First-principles data

formula, system, method, remark, thermodynamic charge-state transition energy (-1/-2) from the valence band top of Si0.75Ge0.25 [eV], depth of the (-1/-2) level below the Si0.75Ge0.25 conduction band minimum [eV], thermodynamic transition level ε(-1/-2) relative to the valence band maximum of amorphous SiO2 [eV], CTL (-1/-2) depth below the a-SiO2 CBM [eV]
"near-interfacial germanium vacancy in a SiO2/Si0.75Ge0.25 heterostructure ((001) orientation, Si0.75Ge0.25 strained to match Si)", "4.7 Å into Si0.75Ge0.25 from interface no. 2, site having 1 Ge and 3 Si atoms as bonding partners", hybrid DFT (HSE06), one site in one model; the defect moves or rebonds away from this site; not converged with the cell's size; this method missed its lab check, 0.81, 0.10, 5.21, 2.26